WMg₂CaO₆ (space group P2₁/c) by PBEsol → formation energy per atom -2.65 eV atom⁻¹
orthorhombic MoGe₂ by PBE → density of states within about 0.4 eV of the Fermi energy 0.142 states/eV per atom
CrBr₂ (space group C2/m), 2D sheet, number of layers: 1 by LDA (remark: not the ground state) → valence band maximum below the vacuum level 4.97 eV
ε-FeSi (space group P213), (001) surface, 4.5 Å film by PET-OMat-S (machine-learned potential) → surface formation energy 1.92 J/m^2
ordered Si₀.₅Ge₀.₅C (space group P-4m2) by r2SCAN → bulk modulus K 212 GPa
Pb4CdSTe4 (space group R3m), (11-20) surface, 6.6 Å film by SCAN (remark: doubtful: it includes the strain energy of another functional's geometry) → surface formation energy 0.40 J/m^2
TiO₂, (100)-oriented slab, ~14 Å thick, outermost O replaced by S by rVV10 → valence band maximum below the vacuum level 6.37 eV
orthorhombic NiGe (space group Pnma), (010) face, 5.2 Å thick film by PBEsol → density of states within about 0.4 eV of the Fermi energy 0.567 states/eV per atom
1T-PtSe₂ (space group P-3m1), 2D sheet, number of layers: 1 by LDA → electron affinity 4.63 eV
Al₂GaScN₄ (space group Pm) by GW (G0W0 from PBE) → calculated E_gap 4.41 eV
Zn₂CdMgO₄ (space group Pm), Al-on-Zn substitution (site 2 of 2), substitution level 1/8 by PBE → a 5.418 Å, lattice constant b 3.342 Å, cell length c 5.888 Å, average distance from the dopant site to its 4 nearest neighbors 1.807 Å, relative change in volume per atom -0.599 %
ordered In₀.₂Ga₀.₈As (space group Cm), C-on-As substitution (site 2 of 5), substitution level 1/15 by PBE → calculated E_gap (HOMO-LUMO) 0.000 eV
ZnAgScPr (space group P4mm) by r2SCAN → total magnetic moment per atom 0.65 Bohr magnetons per atom
MoW₂Ta (space group Cmm2), (010) face, 4.5 Å thick film by r2SCAN (remark: doubtful: it includes the strain energy of another functional's geometry) → surface formation energy 3.10 J/m^2
B2NP (space group R3m), (11-20) surface, 5.8 Å film by optB88-vdW → electron affinity 4.38 eV
ZnHg₂Te₃ (space group Imm2), (010) face, 20.6 Å thick film by r2SCAN → mean nearest-neighbour (NN) spacing 2.707 Å, slab thickness d between the centres of the outermost atoms 18.33 Å, smallest interatomic separation 2.623 Å